Computed values

| compound | symmetry | case | functional | result |
|---|---|---|---|---|
| MgPt2Si2 (010) | C2/m | film thickness 10.3 Å | DFT (r2SCAN) | surface formation energy 2.07 J m-2 |
| LiAuS2 (100) | C2/m | film thickness 16.8 Å | hybrid DFT (HSE06) | z_max − z_min of the slab's atomic positions 15.17 angstrom |
| CsCuZrSe3 | Cmcm | Br_{Se} (6-fold site), 1 of 18 replaced | DFT (r2SCAN) | lattice parameter along the a axis 3.940 angstrom; unit-cell edge length b 16.11 angstrom; c-axis length 10.28 angstrom; d_avg (doped site to nearest atom) 2.637 angstrom; ΔV_atom/V_atom 0.468 % |
| SrGeV2O8 (100) | C2/m | film thickness 8.4 Å | MGGAC | electron affinity (EA) 5.42 eV |